DFT results

| compound | case | method | remark | entropy of sublimation at 298 K and 1 bar [J/(mol K)] |
|---|---|---|---|---|
| solid Ca(C9H10BN6)2 (C9H10BN6 has SMILES c1cnn([BH-](n2cccn2)n2cccn2)c1) | molecular solid, space group: P21/c, formula units per primitive cell: 4, packing: hypothetical, from the Sr analog | rev-vdW-DF2 | this method missed its lab check on differences between like compounds; probably too high, as the crystal has no thermal expansion or disorder | 278 |
| sublimation Al2(C17H32N3)2(OMe)2(Me)2(s) → Al2(C17H32N3)2(OMe)2(Me)2(g) (C17H32N3 has SMILES CCN(CC)C(=NC1CCCCC1)[N-]C1CCCCC1) | C2/c molecular crystal with 2 formula units in the primitive unit cell | rev-vdW-DF2 | this method missed its lab check on differences between like compounds; probably too high, as the crystal has no thermal expansion or disorder | 316 |